First-principles data

DFT-HSE06 run on CuAgTlAlS4 (space group I-4, #82) finished: E_f = -0.58 eV/atom